formula, system, theory, remark, result
bare β-Si3N4 (10-10) surface, "surface N atom (bonded to H and 2 Si; 0.1 Å below the adsorbate-free surface's top heavy atom) beside reacted HBr (split into Br (on Si) and H (on N)), adsorbed at an areal density of 0.76/nm²", r2SCAN ΔSCF on r2SCAN+rVV10 geometries, "its lab check passed, but had no case like this; other products may be lower", "N 1s binding energy (referenced to the vacuum level of the adsorbate-free surface, calibrated to one measured line) 403.38 eV; N 1s chemical shift referenced to the substrate's own N 1s line -0.13 eV; initial-state contribution to the substrate-referenced nitrogen 1s binding-energy shift -0.60 eV; final-state component of the N 1s CLS (referenced to the substrate line) 0.47 eV"
clean (10-10) surface of GaN, "surface N atom (bonded to H and 3 Ga; level with the adsorbate-free surface's top heavy atom) beside reacted H2O (split into OH (on Ga) and H (on N)), adsorbed at an areal density of 1.01/nm²", PBEsol ΔSCF on r2SCAN+rVV10 geometries, "its lab check passed, but had no case like this; other products may be lower", "N 1s binding energy (referenced to the vacuum level of the adsorbate-free surface, calibrated to one measured line) 402.90 eV; N 1s chemical shift referenced to the substrate's own N 1s line 0.82 eV"
(101) surface of α-cristobalite SiO2 with a single-silanol density of 4.9 nm⁻², "N atom (in a molecule with no bond to the surface; bonded to 2 H and C; accepting an H bond from O) of intact adsorbed ethylenediamine, adsorbed at an areal density of 0.61/nm²", HSE06 ΔSCF on r2SCAN+rVV10 geometries, "its lab check passed, but had no case like this", "N 1s binding energy (referenced to the vacuum level of the adsorbate-free surface, calibrated to one measured line) 405.88 eV"
(10-10)-oriented AlN whose outermost Al atoms each carry one NH2 and whose outermost N atoms each carry one H, "surface N atom (bonded to H and Al, and to Ta of the adsorbate; accepting an H bond from N, donating an H bond to N; level with the adsorbate-free surface's top heavy atom) beside the adsorbed product of the step N-H* + N-Ta(NH2)4* → (N)2Ta(NH2)3* + NH3 (earlier: TaCl5 binds at N-H and loses Cl as HCl, then NH3 replaces the grafted group's Cl with NH2, releasing HCl (four times)), adsorbed at an areal density of 1.08/nm²", r2SCAN ΔSCF on r2SCAN+rVV10 geometries, "its lab check passed, but had no case like this; one NH2 had gained or lost an atom beforehand, which the equation doesn't show; the product may have lower forms", "N 1s binding energy (referenced to the vacuum level of the adsorbate-free surface, calibrated to one measured line) 400.68 eV; N 1s chemical shift referenced to the substrate's own N 1s line -0.18 eV; initial-state contribution to the substrate-referenced nitrogen 1s binding-energy shift -0.35 eV; final-state component of the N 1s CLS (referenced to the substrate line) 0.17 eV"
"OH- and H-passivated Si(100)-2×1 (one of each per dimer, OH lining one side of the row and H the other)", "N atom (in C4H12NSi; bonded to 2 C and Si; accepting an H bond from O) of the adsorbed product of the step O-H* + SiH2(NEt2)2 → O-SiH2(NEt2)* + HNEt2, adsorbed at an areal density of 0.85/nm²", r2SCAN ΔSCF on r2SCAN+rVV10 geometries, "its lab check passed, but had no case like this; the surface is metastable, as it has a lower form; the product may have lower forms", "N 1s binding energy (referenced to the vacuum level of the adsorbate-free surface, calibrated to one measured line) 403.44 eV"
clean monoclinic ZrO2(-111) surface, "N atom (bonded to 2 C and Ti, and to Zr of the surface; one of 2 alike) of intact adsorbed Ti(NMe2)4, adsorbed at an areal density of 0.75/nm²", HSE06 ΔSCF on r2SCAN+rVV10 geometries, "its lab check passed, but had no case like this", "N 1s binding energy (referenced to the vacuum level of the adsorbate-free surface, calibrated to one measured line) 402.73 eV"